Calculations on the (100) facet of Co3Si (I4/mmm, No. 139) (7.1 Å thick) with DFT-HSE06 yield a total magnetic moment per atom of 1.24 Bohr magnetons per atom. Calculations on the (101) facet of Ti5Co4Al (P4/mmm, No. 123) (5.7 Å thick) with DFT-PBEsol yield a total magnetic moment per atom of 0.15 Bohr magnetons per atom.